Q: What does rev-vdW-DF2 give for Pt(111) with adsorbed CH3CH2OH (remark: this method missed its lab check on binding energies)?
A: The harmonic free energy of adsorption at 10 Pa (200 °C) is 0.52 eV, the harmonic free energy of adsorption at 10 Pa (300 °C) is 0.76 eV and the harmonic free energy of adsorption at 10 Pa (400 °C) is 1.00 eV.